r2SCAN+rVV10//rev-vdW-DF2 run on HCOOH on Mo(321) in the presence of preadsorbed Cp (2.4 × 10¹⁴ cm⁻²), 1.67 nm² of surface per periodic cell (remark: the same calculation in rev-vdW-DF2 missed its lab check on clean surfaces; the layer has a lower arrangement that the search missed) finished: adsorption energy (negative if bound) = -1.95 eV
DFT-r2SCAN run on cubic Y2O3, diffusion of O-site C via O vacancies, path: the lowest for long-range travel, charge -2 (remark: a rival form or path lies close; a doubtful electronic state; not checked against measurements) finished: lowest principal value of the saddle's elastic dipole less the ground state's orientation average (positive if it expands the crystal) = -1.2 eV, middle principal value of the saddle's elastic dipole less the ground state's orientation average (positive if it expands the crystal) = 3.1 eV, highest principal value of the saddle's elastic dipole less the ground state's orientation average (positive if it expands the crystal) = 13.1 eV
DFT-HSE06 run on 1T-HfS2 (space group P-3m1), Ni on Hf's site (remark: a charge may not be stable; this method missed its lab check on levels) finished: zero phonon line (electron capture at charge -1) = 1.20 eV, relaxation energy (electron capture at charge -1) = 0.58 eV, mean phonon energy (electron capture at charge -1) = 30 meV, lower bound on the Huang Rhys factor (electron capture at charge -1) = 19.5, classical barrier to nonradiative capture (electron capture at charge -1) = 0.16 eV, emission peak if radiative (electron capture at charge -1) = 0.62 eV
r2SCAN on r2SCAN+rVV10 geometries run on (101) face of alpha-cristobalite (SiO2) bearing 4.9 OCH3 groups per square nanometer, Ga atom (in C2H6Ga; bonded to 2 C, and to O of the surface) of reacted GaMe3 (split into C2H6Ga (on O) and C2H6 (with CH3 from the slab, with no bond to the surface)), at a coverage of 0.61/nm² (remark: other products may be lower) finished: Bader charge of Ga (ground state) = 1.49 e, Bader charge of Ga (with the core hole, counting its charge) = 1.81 e, adsorbate's gain of Bader electrons with the core hole (which overstates the charge transfer) = 0.28
ωB97M-V with measured sublimation enthalpies run on reaction Rh(acac)(cod)(g) + 22 HCOOH(g) → Rh(s) + 35 CO(g) + 41/2 H2(g) + 11 H2O(g), acac: acetylacetonate, cod: 1,5-cyclooctadiene (remark: this method missed its lab check) finished: reaction enthalpy at 298 K = 23.09 eV
PBEsol on HSE06 geometries run on α-Al2O3 (space group R-3c, #167), (Ga_Al + Zn_Al) complex, charge +1, spin 1, about C1 symmetry, nucleus: Zn with 6 O at 1.92 to 2.23 Å, part of the defect, 2.23 Å from the atom with the most spin (remark: HSE06, which gave the structure, may spread the hole too far) finished: quadrupole coupling eQVzz/h of ⁶⁷Zn = -8.00 MHz, net spin on the atom (in its Voronoi cell) = 0.192 electrons
PBEsol ΔSCF on HSE06 geometries run on SiO2 on the polar faces of 4H-SiC, Si atom (bonded to 3 C at 1.84 to 1.85 Å and 1 F at 1.84 Å; bonded to the added F; 0.9 Å into the 4H-SiC from the interface at the Si face (0001) of 4H-SiC) at an O vacancy with added F (charge +1; 0.9 Å into the amorphous SiO2 from the interface at the Si face (0001) of 4H-SiC) in a stack (remark: atoms' shifts narrowly missed their lab check; one small model of the interface; the frozen core made Si's shifts 12% too large in test molecules) finished: core-level Si 2p binding-energy shift (relative to the mean line inside the 4H-SiC without the defect) = 1.75 eV, initial-state part of the Si 2p shift (relative to the mean line inside the 4H-SiC without the defect) = 1.60 eV, final-state (screening) part of the Si 2p shift (relative to the mean line inside the 4H-SiC without the defect) = 0.15 eV
PBE0-D3(BJ)//ωB97X-D3(BJ) run on reactant complex of the gas-phase protolysis MoOF4 + (CH3)3CNH2 → MoO((CH3)3CNH)F3 + HF, total electron spin 0 (remark: not checked against measurements) finished: enthalpy at 298 K relative to the separated reactants = -100.3 kJ/mol
HSE06 on r2SCAN geometries run on rhombohedral Ga2O3 (space group R-3c, #167), corundum lattice, sheared along [1-100] on the (0001) plane, remaining stresses kept at zero (remark: on a coarse k-mesh that may miss the band edges) finished: band gap (at r2SCAN's highest stress) = 3.96 eV
HSE06 + a hydrogenic model with r2SCAN's band mass run on sphalerite-type CdTe, I_Te defect (remark: spin-orbit coupling matters here, and is left out; this method missed its lab check) finished: transition level above valence band (+1/0) = 1.56 eV, transition level below conduction band (+1/0) = 0.01 eV; vs experimental value: CdTe (F-43m): defect level below the conduction band = 14 meV, or 0.014 eV (for I, donor, Te site, photoluminescence)
optB88-vdW//rev-vdW-DF2 run on CH3OH* → CH3O* + H* on Ru(10-15) with 1.2 2,4-dimethylpentadienyl ligands per nm² preadsorbed, 1.69 nm² cell, dmpd: 2,4-dimethylpentadienyl (remark: the same calculation in rev-vdW-DF2 missed its lab check on clean surfaces' barriers; the clean surface's cell may differ in width) finished: energy of the transition state less that on the clean surface, both relative to the gas = 0.07 eV
RPBE//rev-vdW-DF2 run on reaction NiCp(NO)* → Ni(Cp)* + NO* on Si-terminated NiSi2(111) precovered with 2.6 N(CH3)2 per nm², 1.15 nm² of surface per periodic cell finished: energy of the transition state relative to the gas-phase reactant = 1.06 eV
RPBE run on Σ5 (310)[001] symmetric tilt coincidence-site-lattice boundary in CsCl-type IrAl with Co occupying the Al site, 0.85 nm² per solute atom (remark: not checked against measurements) finished: Rice-Wang change in the work of separation per solute atom (negative if embrittling) (solute at its most stable site on either fracture surface) = 0.48 eV
DFT-r2SCAN run on monolayer of In2S2Se adopting the α-In2Se3 structure, layer sequence S–In–Se–In–S from top to bottom, in a form that is polar, but stacked as AbBaC, on its own relaxed lattice (remark: not checked against measurements) finished: energy relative to the polar form = 2.61 meV per 5-atom cell
DFT-r2SCAN run on amorphous multicomponent oxide with In, Ga and Zn cations in a mole ratio of 5:1:3, O atom (bonded to 2 In, 1 Ga and 1 Zn; 3.07 Å from the defect) at an O vacancy with one H 2.5 Å away (charge -1; as H on metal; the missing O was bonded to 2 In, 1 Ga and 1 Zn; the metals nearest to the vacant site are In at 1.8 Å, In at 1.9 Å, In at 2.7 Å, In at 3.3 Å and Ga at 3.6 Å) (remark: not checked against measurements; a learned potential made the glass; it may ionize in a larger cell; metals trap two of the electrons, and in HSE06 such forms are almost never as stable as charge +1; without the cell's charged background, about 0.2 eV higher per unit of positive charge; with the core hole its sign may differ) finished: initial-state O 1s binding-energy shift (relative to its element's mean in the defect-free film) = -0.05 eV, initial-state O 1s binding-energy shift (relative to the same atom without the defect) = -0.07 eV
PBEsol on r2SCAN+rVV10 geometries run on wurtzite Ga0.67Sc0.33N(0001) capacitor with Zr-terminated ZrB2(0001) electrodes under short-circuit boundary conditions, 8 cation planes thick, ordered alloy with zigzag chains of the rarer cation, AlB2-type ZrB2 strained to fit the film, single domain (remark: the same calculation in HSE06 missed its lab check; an interface reacted; carriers spilled into the film in r2SCAN+rVV10, so barriers and fields reflect a pinned band edge, not the interface) finished: electron barrier (interface that the polarization points away from) = -0.32 eV, electron barrier (interface that the polarization points toward) = 1.40 eV, hole barrier (interface that the polarization points away from) = 3.36 eV, hole barrier (interface that the polarization points toward) = 1.65 eV